First-principles data

Q: What does DFT-r2SCAN give for an O atom (bonded to 1 In, 1 Ga and 2 Zn at 1.80 to 2.30 Å) in low-density amorphous InGaZnO₄ (5.24 g/cm³) (pristine structure from quench run 6) (remark: such values missed their lab check; a learned potential made the glass)?
A: The quadrupole coupling C_Q of ¹⁷O is 3.68 MHz and the field-gradient asymmetry η is 0.53.